## monoclinic Ti₄PtS₁₀ (space group C2/m, monoclinic)
rev-vdW-DF2 results
average volume per atom: 18.8 Å³ per atom

## orthorhombic Ag₂Al (space group Cmmm, orthorhombic), -0.5% uniaxial strain along [010]
DFT (PBEsol) results
average volume per atom: 16.1 Å³ per atom